First-principles data

When HfTa2 (Fd-3m) is calculated with vdW-DF-cx, the lowest zone-center optical phonon frequency (negative if imaginary) is 39.74 1/cm.
When CoNi3SiV3 (Pm) is calculated with MACE-MPA-0 (machine-learned potential), the lowest zone-center optical phonon frequency (negative if imaginary) is 91.17 1/cm.